DFT results

Formula & Symmetry & System & Method & Result \\
\hline
BaBiCdNa & F-43m & - & LAK & direction-averaged hole mass mh (harmonic mean) 1.050 m₀ \\
AgCaCoSi2 & I-4m2 & on the lattice of CaCoCuSi2 & GGA-PBEsol & mean density of states in a window of roughly ±0.2 eV centred on EF 0.667 states/eV per atom; spin polarization near the Fermi level -3.49 %; G_VRH 60.11 GPa; Hill-averaged Young's modulus 159.7 GPa; elastic stiffness c11 208.8 GPa; elastic stiffness c12 104.3 GPa \\